{"formula": "PdNi", "sg": "P3m1", "case": "(11-20) surface, 5.3 Å film", "xc": "PBEsol", "vacuum work function [eV]": 4.90}
{"formula": "gamma-LiFeO2(001) slab", "case": "8.1-Å-thick slab", "xc": "PBEsol", "remark": "doubtful", "vacuum work function [eV]": 4.27}
{"formula": "Ti2Ga3(110) slab", "sg": "P4/m, #83", "case": "4.4-Å-thick slab", "xc": "HSE06", "vacuum work function [eV]": 3.76}
{"formula": "TiSTe", "sg": "R-3m, #166", "case": "2D slab, 3L", "xc": "r²SCAN+D3(BJ)", "remark": "doubtful", "vacuum work function [eV]": 4.75}
{"formula": "Mo2N3", "sg": "Cm", "case": "(010) surface, 17.1 Å film", "xc": "HSE06", "vacuum work function [eV]": 4.12}
{"formula": "CaVO3", "case": "(100) film, about 8 Å thick, with Se for the outermost O", "xc": "r2SCAN", "remark": "doubtful", "vacuum work function [eV]": 5.08}
{"formula": "Ca3IrAl3Si2", "case": "film with its surfaces parallel to the (10-10) planes, around 12 Å in thickness, indices relative to the ordered structure's axes, outermost Ca exchanged for Ba", "xc": "LDA", "vacuum work function [eV]": 2.43}
{"formula": "CrAl4(101) slab", "sg": "I4/m, #87", "case": "12.1-Å-thick slab", "xc": "PBEsol", "vacuum work function [eV]": 4.26}